First-principles data

- amorphous ternary oxide containing gallium and zinc in a mole ratio of 5 to 1, Ga atom (neighbours O at 1.86, 1.86, 1.88 and 1.89 Å; nearest metal Ga at 3.09 Å; 4.24 Å from the defect) at an O vacancy (charge +1; the missing O was bonded to 2 Ga and 2 Zn; nearest metals Ga at 1.8 Å, Zn at 2.0 Å, Zn at 2.2 Å, Ga at 2.3 Å and Ga at 3.2 Å): r2SCAN (remark: not checked against measurements; a learned potential made the glass; this method's Ga and In couplings were 30 to 70% too small in two measured radicals; the isotropic part lacks core polarization; this form is never the stable one in HSE06) Ga-69 isotropic HFCC 86.2 MHz, smallest-magnitude principal value of the ⁶⁹Ga hyperfine tensor 84.1 MHz, ⁶⁹Ga hyperfine coupling Ayy (intermediate-magnitude principal value) 84.3 MHz, largest-magnitude principal value of the ⁶⁹Ga hyperfine tensor 90.2 MHz
- amorphous ternary oxide containing gallium and zinc in a mole ratio of 1 to 1, Ga atom (neighbours O at 1.83, 1.85, 1.86 and 1.92 Å; nearest metal Zn at 2.93 Å; 6.03 Å from the defect) at an O vacancy holding one H (charge 0; as H on metal; the missing O was bonded to 3 Ga; nearest metals Ga at 1.8 Å, Ga at 1.9 Å, Ga at 2.3 Å, Zn at 3.1 Å and Zn at 3.2 Å): HSE06 on r2SCAN geometries (remark: not checked against measurements; a learned potential made the glass; this method's Ga and In couplings were 30 to 70% too small in two measured radicals; the isotropic part lacks core polarization; this form is never the stable one in HSE06) Ga-69 isotropic HFCC -16.3 MHz, smallest-magnitude principal value of the ⁶⁹Ga hyperfine tensor -15.9 MHz, ⁶⁹Ga hyperfine coupling Ayy (intermediate-magnitude principal value) -16.3 MHz, largest-magnitude principal value of the ⁶⁹Ga hyperfine tensor -16.8 MHz